With PBE, we obtain for tetragonal Tl-2201 ((100) biaxial strain, ε = -1.5%) an elastic strain energy of 3.433 meV/atom and a ⟨σ_∥⟩ (tension positive) of -2.039 GPa.
Calculations on AlGaAsP (#25) ((010) biaxial strain, ε = +1.2%) with PET-OMAD-S (machine-learned potential) yield an elastic strain energy of 2.768 meV/atom and a ⟨σ_∥⟩ (tension positive) of 1.734 GPa.
Calculations on HfZr3O8 (#38) ((001) biaxial strain, ε = -1.5%) with PET-MAD-S 1.6 (machine-learned potential) yield an elastic strain energy of 9.286 meV/atom and a ⟨σ_∥⟩ (tension positive) of -9.001 GPa.
Calculations on Cu2ZnSnS4 (I-42m) (+1.6% uniaxial strain along [001]) with r²SCAN yield an elastic strain energy of 0.844 meV/atom and a uniaxial tensile stress (negative in compression) of 0.909 GPa.
Calculations on Mg2NiCd2Zn (F222) (+2% uniaxial strain along [100]) with PET-OMat-S (machine-learned potential) yield an elastic strain energy of 1.462 meV/atom and a uniaxial tensile stress (negative in compression) of 1.253 GPa.
Calculations on W3Mo5 (C2) (+1.2% biaxial strain in the (001) plane) with EAM (force field) yield an elastic strain energy of 6.897 meV/atom and a ⟨σ_∥⟩ (tension positive) of 5.762 GPa.
With SevenNet-0 (machine-learned potential), we obtain for TiTaC2 (#166) ((0001) biaxial strain, ε = +0.5%) an elastic strain energy of 0.657 meV/atom and a ⟨σ_∥⟩ (tension positive) of 1.992 GPa.
Calculations on MgCo7O8 (#156) (under uniaxial strain of +1.5% in the [0001] direction) with MACE-MPA-0 (machine-learned potential) (remark: not the ground state) yield an elastic strain energy of 1.193 meV/atom and a uniaxial tensile stress (negative in compression) of 2.076 GPa.
With optB86b-vdW, we obtain for Cd2HgS2Se (#156) ((0001) biaxial strain, ε_∥ = +1.6%, ε_⊥ = 0) an elastic strain energy of 4.765 meV/atom and a ⟨σ_∥⟩ (tension positive) of 1.813 GPa.
With PET-MAD-S 1.6 (machine-learned potential), we obtain for Sn7Si (#8) ((001) biaxial strain, ε_∥ = +1.5%, ε_⊥ = 0) an elastic strain energy of 4.644 meV/atom and a ⟨σ_∥⟩ (tension positive) of 1.424 GPa.
With PET-OMAD-S (machine-learned potential), we obtain for titanium(III) phosphate (#63) ((010) biaxial strain, ε = -1%) an elastic strain energy of 1.775 meV/atom and a ⟨σ_∥⟩ (tension positive) of -2.684 GPa.
Calculations on L12 Pd3Fe (Pm-3m) (+2.4% biaxial strain in the (001) plane, other dimensions held) with MEAM (force field) yield an elastic strain energy of 17.63 meV/atom and a ⟨σ_∥⟩ (tension positive) of 7.743 GPa.
Calculations on wurtzite aluminum arsenide (#186) ((0001) biaxial strain, ε = +2%) with PBE yield an elastic strain energy of 8.514 meV/atom and a ⟨σ_∥⟩ (tension positive) of 2.868 GPa.
Calculations on InGaP2 (#156) (under uniaxial strain of +1% in the [0001] direction) with PBEsol+D3(BJ) yield an elastic strain energy of 1.000 meV/atom and a uniaxial tensile stress (negative in compression) of 1.454 GPa.
With PBEsol, we obtain for CaPbZrTiO6 (#6) ((010) biaxial strain, ε = +1%) an elastic strain energy of 1.266 meV/atom and a ⟨σ_∥⟩ (tension positive) of 1.563 GPa.
Calculations on a two-dimensional (2D) nanosheet of MoW3S2Se6 (biaxial in-plane strain ε = -1.5%) with PBE yield an elastic strain energy of 6.884 meV/atom and an average in-plane stress (tensile positive) of -2.345 N/m.
Calculations on Hf4NbN5 (#139) ((100) biaxial strain, ε = -2.4%) with PET-OMat-S (machine-learned potential) yield an elastic strain energy of 19.59 meV/atom and a ⟨σ_∥⟩ (tension positive) of -11.75 GPa.
Calculations on hexagonal boron nitride (uniaxially strained by -2.4% along [11-20], zero transverse strain) with rev-vdW-DF2 yield an elastic strain energy of 14.98 meV/atom and a uniaxial tensile stress (negative in compression) of -22.58 GPa.
Calculations on HfZrGe2O8 (#12) (under uniaxial strain of +0.5% in the [010] direction) with MACE-MPA-0 (machine-learned potential) yield an elastic strain energy of 0.250 meV/atom and a uniaxial tensile stress (negative in compression) of 1.407 GPa.
With r2SCAN+rVV10, we obtain for ZrPbS (#129) ((001) biaxial strain, ε = -3%) (remark: doubtful: it includes the strain energy of another functional's geometry) an elastic strain energy of 41.65 meV/atom.
Calculations on GeHf2O6 (C222) (+1.5% biaxial strain in the (100) plane, other dimensions held) with PBE yield an elastic strain energy of 4.795 meV/atom and a ⟨σ_∥⟩ (tension positive) of 2.495 GPa.
Calculations on HfWTi2O8 (#21) ((001) biaxial strain, ε = +1%) with PET-OMat-S (machine-learned potential) yield an elastic strain energy of 1.400 meV/atom and a ⟨σ_∥⟩ (tension positive) of 1.744 GPa.
With PBE, we obtain for In3Ga2As5 (#8) ((100) biaxial strain, ε_∥ = -3%, ε_⊥ = 0) an elastic strain energy of 22.47 meV/atom and a ⟨σ_∥⟩ (tension positive) of -4.473 GPa.
With PBEsol, we obtain for a two-dimensional (2D) nanosheet of tin telluride (ΔL/L_0 = +1.5% along the in-plane direction orthogonal to a shortest lattice vector, other dimensions clamped) an elastic strain energy of 1.680 meV/atom and a σ_2D (uniaxial, tensile positive) of 0.713 N/m.